Computed values

TPSS predicts that molybdenum chromium nitride (Mo7CrN8) (#156) (remark: doubtful: the average over energy may be far from the value at the Fermi level itself, and can even change the other way) has an electronic density of states near the Fermi level (within about 0.4 eV) of 0.426 states/eV per atom.
GGA-PBEsol gives CuAu-ordered GaP0.5As0.5 (#115) (remark: doubtful) an average ε∞ of 12.23.
HSE06@PBE predicts that AsTaF8 (Cmmm) (at 0.5 GPa) has a calculated band gap of 4.3 eV.
GGA-PBEsol gives SiTa (I-4m2) a ΔEf of 0.1 eV atom⁻¹.
DFT-LDA predicts that manganese rhodium nitride (Mn3RhN) (#221) (6 GPa) (remark: without LO-TO splitting) has a top zone-centre optical mode of 645 1/cm.
r²SCAN gives WC-type NbN (12 GPa) an a-axis length of 2.917 Å, a length of lattice vector c of 2.849 Å, a density of 8.455 g/cm^3, a mean nearest-neighbour distance of 2.206 Å, a shortest N–neighbor distance in the first coordination shell of 2.206 Å and a d_max from N to its first coordination shell of 2.206 Å. Experimentally, NbN (WC type, P-6m2) at ambient pressure has a = 2.95 Å (Nb-rich limit of homogeneity range). Experimentally, NbN (phase not stated) at ambient pressure has a density of 8.4 g/cm³ (298 K).
r2SCAN+D3(BJ) gives t-Se (ε_biax = +2% in the (0001) plane) a hole effective mass (harmonic mean over directions) of 0.430 m₀, an E(ε) − E(0) of 1.246 meV per atom and a mean in-plane stress σ∥ (positive = tensile) of 0.356 GPa. Experiment gives unstrained Se (trigonal, P3121) a hole mass of 1.4 m_e (density-of-states).
MACE-MPA-0 (machine-learned potential) predicts that strontium scandium tantalum oxide (Sr2ScTaO6) (#15) (ε_biax = +0.5% in the (001) plane) has a volume per atom of 14 Å³ per atom.